DFT results

## zinc blende ZnO, +2% biaxial strain parallel to (001), zero out-of-plane strain
GW (G₀W₀@PBE) results
computed band gap: 1.65 eV
experimental value: unstrained ZnO (zinc blende, F-43m): band gap = 3.27 eV